Calculated properties

According to N12, Fr3Cu2AgSb2 (C2/m) has an elastic Debye temperature of 97.70 K.
At the DFT (PBEsol) level, ZrCoCu2 (I4/mmm) shows an elastic Debye temperature of 343.8 K.
At the r2SCAN meta-GGA level, LiSiGeAs3 (Cc) shows an elastic Debye temperature of 309.9 K.
At the DFT (PBEsol) level, TiZr4In (P2/m) shows an elastic Debye temperature of 278.3 K.
At the DFT (PBEsol) level, CdSiSbAs (I212121) shows an elastic Debye temperature of 250.8 K.
According to MACE-MPA-0 (machine-learned potential), Ru3PtCu2Al2 (Fmmm) has an elastic Debye temperature of 423.6 K.
At the PET-OMat-S (machine-learned potential) level, PtRh5Al6 (Cmmm) shows an elastic Debye temperature of 391.3 K.
According to DFT (PBEsol), CsTiTe2 (C2/c) has an elastic Debye temperature of 113.0 K.
At the r2SCAN meta-GGA level, In3GaAs2Sb2 (Amm2) shows an elastic Debye temperature of 233.8 K.
According to SevenNet-l3i5 (machine-learned potential), Mo3PbO8 (Immm) has an elastic Debye temperature of 404.4 K.
At the DFT (PBEsol) level, WMo2Al8 (C2/m) shows an elastic Debye temperature of 574.1 K.
At the r2SCAN meta-GGA level, YNiZn3 (P21/m) shows an elastic Debye temperature of 269.6 K.
At the DFT (PBEsol) level, SrYCuS3 (P21/m) shows an elastic Debye temperature of 341.7 K.
According to DFT (PBEsol), Sc2Co2Si (C2/c) has an elastic Debye temperature of 397.5 K.
According to PET-OMAD-S+D3(BJ) (machine-learned potential), Zn2GaPN4 (Pmn21) has an elastic Debye temperature of 631.1 K.
According to DFT (PBEsol), RbNaTlBi (R3m) has an elastic Debye temperature of 115.0 K.
According to DFT (PBEsol), HfRhCoGa (F-43m) has an elastic Debye temperature of 305.9 K.
According to DFT (PBEsol), Ba2SeH2 (P-3m1) has an elastic Debye temperature of 227.8 K.
According to Stillinger-Weber (force field), Zn8Se4Te3S (R3m) has an elastic Debye temperature of 290.8 K.
According to r2SCAN meta-GGA, ScCoH3 (Cmcm) has an elastic Debye temperature of 697.1 K.
According to PET-OMAD-S (machine-learned potential), InGa2Al3P6 (C2) has an elastic Debye temperature of 408.8 K.
According to PET-OMat-S (machine-learned potential), Cs2BaCd2S4 (C2/m) has an elastic Debye temperature of 161.4 K.
According to MACE-MPA-0 (machine-learned potential), Ti5Mn3In (Imm2) has an elastic Debye temperature of 394.7 K.
According to DFT (PBEsol), SrPd2As4 (I4/mmm) has an elastic Debye temperature of 157.1 K.